- Hf₂ZrSiO₈ [I4̄, #82]: MACE-MPA-0+D3(BJ) (machine-learned potential) energy of mixing ΔE_mix (reference states: HfSiO₄ and HfZrO₄, both in space group I41/a) -3.633 meV per atom